Calculated properties

| Crystal | Space group | Case | Theory | Result |
|---|---|---|---|---|
| V10MnCuSi4 | I-42m | at 5 GPa | PET-MAD-S 1.6 (machine-learned potential) | average volume per atom 12.2 Å^3/atom |
| V3Fe2 | P4/mmm | - | EV93 | magnetic moment 0.23 Bohr magnetons per atom |